Calculated properties

clean (110) surface of tungsten, bis(ethylcyclopentadienyl)ruthenium adsorbed on a full inhibitor layer of trimethoxy(propyl)silane (bound by Si(nPr)(OMe)3 → SiC5H13O2* + CH2O* + ½ H2; 2.0 per nm²), 1.48 nm² cell / r²SCAN+rVV10 / shortest H···H distance between the molecule and an inhibitor: 2.01 Å / elevation of the precursor's Ru above the highest non-hydrogen atom of the undisturbed layer: -0.1 Å / adsorbate net charge from Bader analysis: 0.01 e
clean (0001) surface of ruthenium, (1-ethyl-1,4-cyclohexadiene)(ethylbenzene)ruthenium adsorbed on a full inhibitor layer of ethanol (bound by EtOH → C2H5O* + ½ H2; 5.7 per nm²), less one molecule per cell,, 1.57 nm² cell / r²SCAN+rVV10 (remark: the inhibitors move aside, over an unknown barrier) / shortest H···H distance between the molecule and an inhibitor: 2.09 Å / elevation of the precursor's Ru above the highest non-hydrogen atom of the undisturbed layer: 3.4 Å / adsorbate net charge from Bader analysis: 0.00 e
a-SiO$_{2}$ with a surface OH coverage of 4.1 per nm², bis(cyclopentadienyl)dimethylhafnium adsorbed on a full inhibitor layer of (dimethylamino)trimethylsilane (bound by SiMe3(NMe2) + H* → SiC3H9* + C2H7N; 2.8 per nm²), 1.45 nm² cell / r²SCAN+rVV10 (remark: one patch of a glass that a learned potential made; the slab has a lower form) / shortest H···H distance between the molecule and an inhibitor: 2.26 Å / elevation of the precursor's Hf above the highest non-hydrogen atom of the undisturbed layer: 2.3 Å / adsorbate net charge from Bader analysis: 0.01 e
clean (0001) surface of cobalt, bis(ethylcyclopentadienyl)ruthenium adsorbed on a full inhibitor layer of aniline (bound by aniline → C6H6N* + ½ H2; 2.0 per nm²), 1.47 nm² cell / r²SCAN+rVV10 (remark: the inhibitors move aside, over an unknown barrier) / shortest H···H distance between the molecule and an inhibitor: 2.00 Å / elevation of the precursor's Ru above the highest non-hydrogen atom of the undisturbed layer: 2.9 Å / adsorbate net charge from Bader analysis: -0.02 e
clean (111) surface of copper, (cyclopentadienyl)tris(dimethylamido)hafnium adsorbed on a full inhibitor layer of butanethiol (bound by BuSH → C4H9S* + ½ H2; 6.1 per nm²), less one molecule per cell,, 1.48 nm² cell / r²SCAN+rVV10 / shortest H···H distance between the molecule and an inhibitor: 2.28 Å / elevation of the precursor's Hf above the highest non-hydrogen atom of the undisturbed layer: 2.7 Å / adsorbate net charge from Bader analysis: 0.01 e
pristine (100) surface of TiN, tricarbonyl(2,3-dimethylbutadiene)ruthenium adsorbed on a full inhibitor layer of trimethoxy(propyl)silane (bound by Si(nPr)(OMe)3 → SiC5H13O2* + CH3O*; 1.7 per nm²), 1.78 nm² cell / r²SCAN+rVV10 (remark: its electronic state is in doubt) / shortest H···H distance between the molecule and an inhibitor: 2.22 Å / elevation of the precursor's Ru above the highest non-hydrogen atom of the undisturbed layer: 2.7 Å / adsorbate net charge from Bader analysis: -0.02 e
hydroxylated monoclinic ZrO2(-111), with 4.5 bridging OH per nm², tetrakis(dimethylamido)hafnium adsorbed on a full inhibitor layer of butanal (bound by butanal + H* → C4H9O*; 3.0 per nm²), 1.33 nm² cell / r²SCAN+rVV10 / shortest H···H distance between the molecule and an inhibitor: 2.10 Å / elevation of the precursor's Hf above the highest non-hydrogen atom of the undisturbed layer: 1.2 Å / adsorbate net charge from Bader analysis: 0.02 e
amorphous Si$_{3}$N$_{4}$ with surface densities of 4.3 NH$_{2}$ and 4.3 NH per nm², (1-ethyl-1,4-cyclohexadiene)(ethylbenzene)ruthenium adsorbed on a full inhibitor layer of acetylacetone (enol) (bound by Hacac + NH2* → C5H7O2* + NH3; 3.4 per nm²), less one molecule per cell,, 1.16 nm² cell / r²SCAN+rVV10 (remark: one patch of a glass that a learned potential made; the slab has a lower form) / shortest H···H distance between the molecule and an inhibitor: 2.11 Å / elevation of the precursor's Ru above the highest non-hydrogen atom of the undisturbed layer: 1.9 Å / adsorbate net charge from Bader analysis: 0.01 e
bare Mo(110), tetrakis(dimethylamido)hafnium adsorbed on a full inhibitor layer of butylphosphonic acid (bound by BuPO3H2 → PC4H10O3* + ½ H2; 5.9 per nm²), less one molecule per cell,, 1.54 nm² cell / r²SCAN+rVV10 (remark: the reference layer relaxed to a lower form) / shortest H···H distance between the molecule and an inhibitor: 2.23 Å / elevation of the precursor's Hf above the highest non-hydrogen atom of the undisturbed layer: 3.2 Å / adsorbate net charge from Bader analysis: 0.01 e
OH-covered Cu$_{2}$O(100) (5.6 bridging OH per nm²), a model for native Cu oxide, bis(ethylcyclopentadienyl)ruthenium adsorbed on a full inhibitor layer of ethanol (bound by EtOH + OH* → C2H5O* + H2O; 5.6 per nm²), 1.43 nm² cell / r²SCAN+rVV10 / shortest H···H distance between the molecule and an inhibitor: 2.15 Å / elevation of the precursor's Ru above the highest non-hydrogen atom of the undisturbed layer: 3.6 Å / adsorbate net charge from Bader analysis: 0.01 e
a-Al$_{2}$O$_{3}$ with a surface OH coverage of 7.2 per nm², tetrakis(dimethylamido)molybdenum adsorbed on a full inhibitor layer of (dimethylamino)trimethylsilane (bound by SiMe3(NMe2) + H* → SiC3H9* + C2H7N; 2.7 per nm²), 1.11 nm² cell / r²SCAN+rVV10 (remark: one patch of a glass that a learned potential made; the slab has a lower form) / shortest H···H distance between the molecule and an inhibitor: 2.27 Å / elevation of the precursor's Mo above the highest non-hydrogen atom of the undisturbed layer: 2.4 Å / adsorbate net charge from Bader analysis: 0.00 e
amorphous HfO2 with 6.7 OH per nm², (cyclopentadienyl)tris(dimethylamido)hafnium adsorbed on a full inhibitor layer of butyltrihydroxysilane (bound by Si(nBu)(OH)3 + OH* → SiC4H11O3* + H2O; 4.2 per nm²), 1.19 nm² cell / r²SCAN+rVV10 (remark: one patch of a glass that a learned potential made; the reference layer relaxed to a lower form) / shortest H···H distance between the molecule and an inhibitor: 2.08 Å / elevation of the precursor's Hf above the highest non-hydrogen atom of the undisturbed layer: 0.9 Å / adsorbate net charge from Bader analysis: 0.02 e